Computed values

With HSE06 on r²SCAN geometries, we obtain for an O atom (bonded to 3 Ga; 3.13 Å from the defect) at interstitial H (charge +1; as a hydroxyl; nearest metals Ga at 2.2 Å, Ga at 2.4 Å, Ga at 2.6 Å, Ga at 3.1 Å and Zn at 3.3 Å) in amorphous gallium-zinc oxide (2:1 Ga:Zn) (remark: such values missed their lab check; a learned potential made the glass) a nuclear quadrupole coupling constant C_Q of ¹⁷O of 5.35 MHz.

With HSE, we obtain for a Sn dopant on a P site in cubic gallium monophosphide (charge 0, spin 1/2, about C1 symmetry, nucleus: P with 4 Ga at 2.33 to 2.37 Å, 3.97 Å from the atom with the most spin) (remark: the isotropic part lacks core polarization) a smallest-magnitude principal value of the ³¹P hyperfine tensor of 7.64 MHz, a ³¹P A-tensor principal component of second-largest magnitude of 10.1 MHz and a strongest principal phosphorus-31 hyperfine coupling of 49.7 MHz.

With r²SCAN, we obtain for O on Sb's site in zinc-blende GaSb (F-43m) (in its lowest form at each charge) (remark: not checked against measurements) a relaxation volume in charge state +1 with the Fermi level at the valence band maximum of -21.8 Å3, a relaxation volume ΔV_rel of the +1 charge state, Fermi energy at the conduction band edge of 0.8 Å3, a sensitivity of the defect formation energy to biaxial tensile strain in the (001) plane, charge state +1, electron chemical potential at the VBM of 84 meV/%, a lowest slope of formation energy vs. tensile strain among defect orientations, uniaxial stress along [110], charge +1, Fermi level at the valence band maximum of -1 meV/% and a max. dE_f/dε over orientations (uniaxial stress ∥ [110], tensile ε > 0, q = +1, EF = E_VBM) of 82 meV/%.

With r²SCAN+rVV10, we obtain for a monolayer of SnS-type GeS containing an uncharged 180° domain wall (at -2% strain along the armchair axis with the other axis held, started on a row with an upper metal, two walls per 10 cells) (remark: not checked against measurements; the wall may be at a saddle, and functionals differ widely) a wall line energy γDW (negative values indicate a preference for stripes) of 212.38 meV/Å, a wDW from the steepest inter-row gradient of 4.2 Å and a peak polar displacement between the walls normalised to that of the uniformly polarised layer of 1.07.

Calculations on C on Si's site next to S on O's site in α-quartz SiO2 (P3221) (charge -1, spin 1/2, about C1 symmetry, nucleus: Si with 4 O at 1.60 to 1.62 Å, 2.92 Å from the atom with the most spin) with DD-PBE0 on HSE06 geometries (remark: a lower, rearranged state exists) yield a net unpaired spin inside the atomic Voronoi polyhedron of 0.015 electrons.

Calculations on gaseous Ta(NtBu)Br (name: bromo(tert-butylimido)tantalum) with G0W0@ωB97X-D3(BJ)//ωB97X-D3(BJ) (remark: not checked against measurements; a ground state's spin is unsure; spin-contaminated) yield an ionisation energy of occupied level 1, counted from the highest, degenerate levels grouped of 7.3 eV, an ionisation energy of occupied level 2, counted from the highest, degenerate levels grouped of 9.8 eV, an ionisation energy of occupied level 3, counted from the highest, degenerate levels grouped of 11.1 eV, an ionisation energy of occupied level 4, counted from the highest, degenerate levels grouped of 12.2 eV, an ionisation energy of occupied level 5, counted from the highest, degenerate levels grouped of 12.3 eV and an ionisation energy of occupied level 6, counted from the highest, degenerate levels grouped of 12.8 eV.

With BEEF-vdW on rescaled rev-vdW-DF2 geometries, we obtain for Mn-doped Mo(111) (one substitutional Mn in the topmost layer) (remark: the same calculation in rev-vdW-DF2 missed its lab check on pure metals) a substitutional incorporation energy of an isolated Mn atom, with the displaced Mo placed in solid Mo of -3.49 eV and a segregation energy E_seg with respect to the same type of site at a depth of 5.2 Å (negative if this site is favoured) of -0.75 eV.

Calculations on a defect pair of an Al dopant on a Zr site and a Si dopant on a Hf site in HfZrO4 (hafnium zirconate) (Pc, #7) (polar orthorhombic phase, Hf and Zr in alternate (001) planes, charge 0, spin 1/2, about C1 symmetry, nucleus: O with 1 Si at 1.79 Å, 1 Zr at 2.50 Å and 1 Hf at 2.74 Å, with the most spin) with r²SCAN on HSE06 geometries (remark: a lower, rearranged state exists; in a test radical the isotropic part was over 25% off the all-electron value) yield an isotropic hyperfine parameter a for ¹⁷O of -90.2 MHz and a ¹⁷O anisotropic HFCC A_aniso (A∥ = A_iso + 2A_aniso) of -107 MHz.

Calculations on CH3OH adsorbed on Ru(0001) precovered with 1.9 (MeCp) per nm² (1.59 nm² cell) with optB88-vdW//rev-vdW-DF2 (remark: the same calculation in rev-vdW-DF2 missed its lab check on clean surfaces; the clean surface's cell may differ in width) yield a weakening of adsorption relative to the clean surface (positive if weaker) of 0.14 eV.

Calculations on a CuInP2S6-type monolayer of CuBiP2Se6 at the transition state of uniform reversal with its dipole opposite to the polar form's (the polar form is taken with its dipole pointing up, in an applied vertical field D/ε0, positive upward, atoms held fixed) with GGA-PBEsol (remark: not checked against measurements) yield an energy relative to its polar form at 2 V/nm of 56.65 meV per 10-atom cell.

Calculations on the reaction Al(Me-amd)Cl* → AlCl* + Me-amd* on Al/Cu-terminated η2-CuAl(001) (axes b < c < a) (Me-amd: N,N'-dimethylacetamidinate) with rev-vdW-DF2 (remark: the saddle has no imaginary mode on a rigid slab) yield a d(Al–N) at the transition state for the bond being cleaved of 3.48 Å and an E_ZPE(TS) − E_ZPE(IS) of 0.01 eV.

With transition-state theory on rev-vdW-DF2 with r²SCAN+rVV10's prefactor, we obtain for Pb_1 on monolayer WSe2 (remark: the same calculation in r2SCAN+rVV10 missed its lab check on barriers) a single-path hopping rate in the most favorable direction at 25 °C of 1.3e+08 s⁻¹, a single-path hopping rate in the most favorable direction at 100 °C of 6.4e+08 s⁻¹, a single-path hopping rate in the most favorable direction at 250 °C of 3.9e+09 s⁻¹ and a single-path hopping rate in the most favorable direction at 400 °C of 1.1e+10 s⁻¹.